Ga6P2As3Sb (No. 115), biaxial ε_∥ = +3%, (001) plane | LDA | strain-induced change in total energy: 14.39 meV/atom | average in-plane stress (σ_xx + σ_yy)/2 (tensile > 0): 3.330 GPa
Cu2NiPt (No. 139) | PBEsol | resistivity ρ at 300 K: 6.7 μΩ-cm